isolated neutral Sc–Rh atom pair, b = 0 trajectory on the lowest electronic state found, as a function of relative translational energy by scalar-relativistic PBE0 (remark: not checked against measurements) -> closest-approach distance at 1000 eV 0.587 Å, closest-approach distance at 3000 eV 0.4024 Å
isolated neutral Zn–Tl atom pair, b = 0 trajectory on the lowest electronic state found, as a function of relative translational energy by scalar-relativistic LDA (remark: not checked against measurements) -> closest-approach distance at 300 eV 0.913 Å, closest-approach distance at 1000 eV 0.674 Å, closest-approach distance at 3000 eV 0.4969 Å
an isolated pair of neutral Sr and La atoms, lowest electronic state found, head-on collision, by centre-of-mass energy by scalar-relativistic MP2 (remark: not checked against measurements; less sure, as one determinant describes the pair poorly) -> closest-approach distance at 1 eV 2.757 Å, closest-approach distance at 3 eV 2.277 Å, closest-approach distance at 3000 eV 0.500 Å
isolated neutral Ne–V atom pair, b = 0 trajectory on the lowest electronic state found, as a function of relative translational energy by scalar-relativistic MP2 (remark: not checked against measurements) -> closest-approach distance at 1 eV 1.854 Å, closest-approach distance at 3 eV 1.610 Å, closest-approach distance at 10 eV 1.349 Å, closest-approach distance at 30 eV 1.104 Å, closest-approach distance at 100 eV 0.810 Å, closest-approach distance at 300 eV 0.586 Å
isolated neutral Li–Co atom pair, b = 0 trajectory on the lowest electronic state found, as a function of relative translational energy by scalar-relativistic CCSD(T) (remark: not checked against measurements) -> closest-approach distance at 1 eV 1.533 Å, closest-approach distance at 3 eV 1.331 Å, closest-approach distance at 10 eV 1.054 Å, closest-approach distance at 30 eV 0.829 Å, closest-approach distance at 100 eV 0.606 Å, closest-approach distance at 300 eV 0.4156 Å
isolated neutral Si–Y atom pair, b = 0 trajectory on the lowest electronic state found, as a function of relative translational energy by scalar-relativistic LDA (remark: not checked against measurements) -> closest-approach distance at 1000 eV 0.515 Å, closest-approach distance at 3000 eV 0.3399 Å
O + O system (two neutral atoms in free space), b = 0 trajectory on the lowest electronic state found, as a function of relative translational energy by scalar-relativistic PBE0 (remark: not checked against measurements) -> closest-approach distance at 1 eV 0.921 Å, closest-approach distance at 3 eV 0.893 Å, closest-approach distance at 10 eV 0.826 Å, closest-approach distance at 100 eV 0.568 Å, closest-approach distance at 300 eV 0.4151 Å, closest-approach distance at 1000 eV 0.2492 Å
an isolated pair of neutral Ga and Y atoms, lowest electronic state found, head-on collision, by centre-of-mass energy by scalar-relativistic LDA (remark: not checked against measurements) -> closest-approach distance at 1 eV 1.989 Å, closest-approach distance at 3 eV 1.856 Å, closest-approach distance at 10 eV 1.616 Å, closest-approach distance at 30 eV 1.359 Å, closest-approach distance at 100 eV 1.073 Å, closest-approach distance at 300 eV 0.827 Å
isolated neutral Ba–Hg atom pair, b = 0 trajectory on the lowest electronic state found, as a function of relative translational energy by scalar-relativistic MP2 (remark: not checked against measurements; less sure, as one determinant describes the pair poorly) -> closest-approach distance at 1000 eV 0.787 Å
an isolated pair of neutral Be and F atoms, lowest electronic state found, head-on collision, by centre-of-mass energy by scalar-relativistic CCSD(T) (remark: not checked against measurements) -> closest-approach distance at 1 eV 0.970 Å, closest-approach distance at 3 eV 0.936 Å, closest-approach distance at 10 eV 0.853 Å, closest-approach distance at 30 eV 0.727 Å, closest-approach distance at 100 eV 0.538 Å, closest-approach distance at 300 eV 0.3344 Å
isolated neutral Mg–V atom pair, b = 0 trajectory on the lowest electronic state found, as a function of relative translational energy by scalar-relativistic r2SCAN (remark: not checked against measurements) -> closest-approach distance at 300 eV 0.630 Å, closest-approach distance at 1000 eV 0.4207 Å, closest-approach distance at 3000 eV 0.2681 Å
isolated neutral I–Bi atom pair, b = 0 trajectory on the lowest electronic state found, as a function of relative translational energy by scalar-relativistic ωB97M-V (remark: not checked against measurements; lacks spin-orbit coupling, which matters here) -> closest-approach distance at 1 eV 2.203 Å, closest-approach distance at 3 eV 2.102 Å, closest-approach distance at 10 eV 1.903 Å, closest-approach distance at 30 eV 1.648 Å, closest-approach distance at 100 eV 1.333 Å